Calculated properties

Si(100)-(2×1), with one Cl on each dimer atom, surface Si atom (bonded to 3 Si, and to Si of the adsorbate; 1.9 Å below the adsorbate-free surface's top heavy atom) beside reacted SiH2 (turned into ClH2Si (with Cl from the slab, on Si)), coverage 0.85 per nm²
functional: r²SCAN+rVV10
remark: other products may be lower
lower end of the Si–Si bond-length range: 2.37 Å
d_max(Si–Si): 2.43 Å
Si–Si bond distance to the adsorbed species: 2.37 Å